First-principles data

rev-vdW-DF2//r2SCAN+rVV10 predicts that the reaction Mo(CO)6 → Mo(CO)5* + CO* at a full inhibitor layer of 1,2,4-triazole (bound by triazole → C2H3N3*; 2.7 per nm²), less one molecule per cell, on clean (110) surface of tungsten (1.48 nm² cell) (remark: not checked against measurements; an unconfirmed saddle) has a transition-state energy (relative to the separated reactants) of -3.82 eV, an activation barrier (from the adsorbed state) of 0.71 eV and a shift of the transition-state energy by the inhibitor (inhibited less uninhibited surface, each at its best site) of 1.03 eV. rev-vdW-DF2//r2SCAN+rVV10 gives the reaction N-H* + Hf(NMe2)4 → N-Hf(NMe2)3* + HNMe2 (Hf(NMe2)4 = tetrakis(dimethylamido)hafnium) at a full inhibitor layer of pivalic acid (bound by tBuCOOH + NH2* → C5H9O2* + NH3; 3.4 per nm²) on amorphous Si3N4 surface with 4.3 NH2 nm⁻² and 4.3 NH nm⁻² (1.16 nm² cell) (remark: not checked against measurements; from a constrained structure, not a true saddle; its edge-sharing tetrahedra may be unusually reactive; one patch of a glass that a learned potential made; the slab has a lower form) a transition-state energy (relative to the separated reactants) of 9.15 eV, an activation barrier (from the adsorbed state) of 9.73 eV and a shift of the transition-state energy by the inhibitor (inhibited less uninhibited surface, each at its best site) of 9.78 eV. r2SCAN+rVV10 gives the reaction [C2H3O2]* + Ta(NMe2)5 → NMe2* + [C2H3O2]Ta(NMe2)4 (Ta(NMe2)5 = pentakis(dimethylamido)tantalum) at a full inhibitor layer of acetic acid (bound by AcOH + OH* → C2H3O2* + H2O; 3.4 per nm²) on amorphous SiO2 with 4.1 OH/nm² (1.45 nm² cell) (remark: not checked against measurements; from a constrained structure, not a true saddle; one patch of a glass that a learned potential made; the slab has a lower form) a transition-state energy (relative to the separated reactants) of 1.29 eV and an activation barrier (from the adsorbed state) of 2.08 eV. r2SCAN+rVV10 predicts that the reaction [C5H14NSi]* + Hf(OtBu)4 → OtBu* + [C5H14NSi]Hf(OtBu)3* (Hf(OtBu)4 = tetrakis(tert-butoxo)hafnium) at a full inhibitor layer of (dimethylamino)trimethylsilane (bound by SiMe3(NMe2) → SiC5H14N* + ½ H2; 1.9 per nm²) on clean (0001) surface of ruthenium (1.57 nm² cell) (remark: not checked against measurements; a structure isn't fully relaxed; from a constrained structure, not a true saddle) has a transition-state energy (relative to the separated reactants) of 2.22 eV and an activation barrier (from the adsorbed state) of 2.68 eV. rev-vdW-DF2 on r2SCAN+rVV10 geometries gives the reaction Si-Si + HF → Si-F + H-Si of one molecule with one Si-Si bond in silicon-rich amorphous SiN:H network in which H makes up 13% of the atoms (Si52N56H16 cell) (at one 2.56 Å bond picked for a low transition state, with the attacked Si bonded to 1 H, 2 N and 1 Si, and the leaving Si to 1 N and 3 Si at angles of 89°, 118° and 126° to the bond) (remark: barely checked against measurements; the glass is a bond-switching model; other bonds change too; probably about 0.2 eV too low, to judge by coupled cluster on molecules; the highest of 4 saddles; a higher saddle may lie on the way) a transition-state energy (relative to the free gas and the empty glass) of 0.34 eV and an activation barrier (from the molecule's lowest state beside the bond) of 1.01 eV. optB88-vdW//r2SCAN+rVV10 gives the reaction Hf(NMe2)4 → C8H23HfN4* + H* (by C-H scission; Hf(NMe2)4 = tetrakis(dimethylamido)hafnium) at a full inhibitor layer of butanethiol (bound by BuSH → C4H9S* + ½ H2; 6.1 per nm²), less one molecule per cell, on clean (111) surface of copper (1.48 nm² cell) (remark: not checked against measurements; a higher saddle may lie on the way) a transition-state energy (relative to the separated reactants) of 1.90 eV and an activation barrier (from the adsorbed state) of 2.83 eV. rev-vdW-DF2 on r2SCAN+rVV10 geometries gives the reaction B-N + HF → B-F + H-N of one molecule with one B-N bond in SiBCN glass (H atomic fraction 8%, model stoichiometry Si28B24N54C8H10) (at one 1.46 Å bond picked as typical, with the attacked B bonded to 3 N, and the leaving N to 1 B and 2 Si at angles of 81° and 83° to the bond) (remark: barely checked against measurements; the glass is a bond-switching model; this glass's gap and easiest reactions may be those of defects; probably about 0.2 eV too low, to judge by coupled cluster on molecules; the highest of 2 saddles; a higher saddle may lie on the way) a transition-state energy (relative to the free gas and the empty glass) of 0.83 eV. HSE06-D3(BJ)//r2SCAN+rVV10 gives the reaction SiH2(g) + Cl* → SiH2Cl* (insertion in a surface bond) at a surface Si atom that is rebonded to a step on Cl-terminated Si(001)-(2×1) with rebonded SB steps (4.73 nm² cell) (remark: not checked against measurements; a higher saddle may lie on the way; a structure isn't fully relaxed) a transition-state energy (relative to the separated reactants) of -0.71 eV. ωB97M-V//r2SCAN+rVV10 gives the reaction O-H* + AlMe2(OiPr) → O-AlMe2* + iPrOH (AlMe2(OiPr) = isopropoxodimethylaluminium) at a full inhibitor layer of acetylacetone (enol) (bound by Hacac + OH* → C5H7O2* + H2O; 3.6 per nm²), less one molecule per cell, on amorphous Al2O3 with 7.2 OH/nm² (1.11 nm² cell) (remark: not checked against measurements; from a constrained structure, not a true saddle; one patch of a glass that a learned potential made; the slab has a lower form) a transition-state energy (relative to the separated reactants) of -1.04 eV, an activation barrier (from the adsorbed state) of 0.54 eV and a shift of the transition-state energy by the inhibitor (inhibited less uninhibited surface, each at its best site) of 1.29 eV. rev-vdW-DF2 on r2SCAN+rVV10 geometries predicts that the reaction Si-O + H2O → Si-OH + H-O of one molecule with one Si-O bond in amorphous carbon-doped silicon oxide (SiCOH) with a methyl/Si molar ratio of two thirds (represented by Si27C18O45H54) (at one 1.63 Å bond picked as typical, with the attacked Si bonded to 3 O and 1 C, and the leaving O to 2 Si at an angle of 145° to the bond) (remark: barely checked against measurements; the glass is a bond-switching model; probably about 0.2 eV too low, to judge by coupled cluster on molecules) has a transition-state energy (relative to the free gas and the empty glass) of 1.32 eV and an activation barrier (from the molecule's lowest state beside the bond) of 1.73 eV. r2SCAN+rVV10 predicts that the reaction Hf-O + NH3 → Hf-NH2 + H-O of one molecule with one Hf-O bond in a-HfO2 (at one 2.2 Å bond picked as typical, with the attacked Hf bonded to 6 O, and the leaving O to 4 Hf at angles of 99°, 102° and 105° to the bond) (remark: barely checked against measurements; a learned potential made the glass; other bonds change too; probably about 0.2 eV too low, to judge by coupled cluster on molecules; the search is unsure in glasses with a metal; the attacked bond doesn't fully break) has a transition-state energy (relative to the free gas and the empty glass) of 2.49 eV. rev-vdW-DF2//r2SCAN+rVV10 predicts that the reaction O-H* + Ru(EtCp)2 → O-Ru(EtCp)* + EtCpH (Ru(EtCp)2 = bis(ethylcyclopentadienyl)ruthenium) at a full inhibitor layer of aniline (bound by aniline + OH* → C6H6N* + H2O; 2.3 per nm²) on hydroxylated monoclinic ZrO2(-111), with 4.5 bridging OH per nm² (1.33 nm² cell) (remark: not checked against measurements; from a constrained structure, not a true saddle) has a transition-state energy (relative to the separated reactants) of 1.09 eV, an activation barrier (from the adsorbed state) of 1.95 eV and a shift of the transition-state energy by the inhibitor (inhibited less uninhibited surface, each at its best site) of 0.20 eV. rev-vdW-DF2//r2SCAN+rVV10 gives the reaction HfCp(NMe2)3 → Hf(NMe2)3* + C5H5* (HfCp(NMe2)3 = (cyclopentadienyl)tris(dimethylamido)hafnium) on bare Co(0001) (0.84 nm² cell) (remark: r2SCAN+rVV10 missed its lab check on barriers; from a constrained structure, not a true saddle) a transition-state energy (relative to the separated reactants) of -0.92 eV. r2SCAN+rVV10 gives the reaction Mo(PhEt)2 → Mo(PhEt)* + PhEt* (Mo(PhEt)2 = bis(ethylbenzene)molybdenum) at a full inhibitor layer of butanethiol (bound by BuSH → C4H9S* + ½ H2; 5.6 per nm²) on clean TiN(100) surface (1.78 nm² cell) (remark: not checked against measurements; a structure isn't fully relaxed; from a constrained structure, not a true saddle; the inhibitors move aside, over an unknown barrier; the reference layer relaxed to a lower form) a transition-state energy (relative to the separated reactants) of 9.44 eV and a shift of the transition-state energy by the inhibitor (inhibited less uninhibited surface, each at its best site) of 9.46 eV. rev-vdW-DF2 on r2SCAN+rVV10 geometries predicts that the reaction Si-C + H2O → Si-OH + H-C of one molecule with one Si-C bond in Si32C16O48H32 supercell representing OSG (SiCOH) with one CH2 bridge per three oxygen bridges (lowest found in a search over such bonds) (remark: barely checked against measurements; the glass is a bond-switching model; probably about 0.2 eV too low, to judge by coupled cluster on molecules) has a transition-state energy (relative to the free gas and the empty glass) of 1.53 eV. rev-vdW-DF2 on r2SCAN+rVV10 geometries predicts that the reaction Si-C + NH3 → Si-NH2 + H-C of one molecule with one Si-C bond in SiOCN glass (H atomic fraction 11%, model stoichiometry Si40O40N18C10H14) (at one 1.86 Å bond picked as typical, with the attacked Si bonded to 2 O, 1 N and 1 C, and the leaving C to 2 H and 2 Si at angles of 109°, 110° and 112° to the bond) (remark: barely checked against measurements; the glass is a bond-switching model; probably about 0.2 eV too low, to judge by coupled cluster on molecules) has a transition-state energy (relative to the free gas and the empty glass) of 1.90 eV and an activation barrier (from the molecule's lowest state beside the bond) of 2.42 eV.